First-principles data

| formula | case | method | remark | result |
|---|---|---|---|---|
| oxidative addition reaction [Ru(tmm)(CO)2] + N2H4 → [Ru(NH2)2(tmm)(CO)2] in the gas phase | tmm: trimethylenemethane | ωB97X-D3(BJ) | a species has a lower, rearranged form | N-N distance (broken bond, in the product) 2.69 Å; N-N Mayer bond order (broken bond, in the product) 0.06; Ru-N distance (new bond in the product) 1.95 Å; Ru-N Mayer bond order (new bond in the product) 0.92; Hirshfeld charge on the Ru in the product 0.40 e |
| reactant complex (RC) of the oxidative addition PtCl2(CO)2(g) + N2H4(g) → Pt(NH2)2Cl2(CO)2(g) | spin multiplicity 1 | ωB97X-D3(BJ) | - | N-N distance (bond that the reaction breaks) 1.43 Å; N-N Mayer bond order (bond that the reaction breaks) 1.04; Pt-N distance (shorter bond that the reaction forms) 2.85 Å; Pt-N Mayer bond order (shorter bond that the reaction forms) 0.06; Pt-N distance (longer bond that the reaction forms) 3.58 Å; Pt-N Mayer bond order (longer bond that the reaction forms) 0.00 |
| gas-phase oxidative-addition pathway from PtCl2(CO) + N2H4 to Pt(NH2)2Cl2(CO) | - | ωB97X-D3(BJ) | - | N-N distance (broken bond, in the product) 3.27 Å; N-N Mayer bond order (broken bond, in the product) 0.11; Pt-N distance (shorter new bond in the product) 1.90 Å; Pt-N Mayer bond order (shorter new bond in the product) 1.07; Pt-N distance (longer new bond in the product) 2.02 Å; Pt-N Mayer bond order (longer new bond in the product) 0.93 |
| transition state of the gas-phase oxidative addition Ru(tmm)(CO)2 + N2H4 → Ru(NH2)2(tmm)(CO)2 | singlet path; tmm: trimethylenemethane | ωB97X-D3(BJ) | spin-contaminated | N-N distance (breaking bond) 2.07 Å; N-N Mayer bond order (breaking bond) 0.55; Ru-N distance (shorter forming bond) 2.23 Å; Ru-N Mayer bond order (shorter forming bond) 0.45; Ru-N distance (longer forming bond) 2.45 Å; Ru-N Mayer bond order (longer forming bond) 0.40 |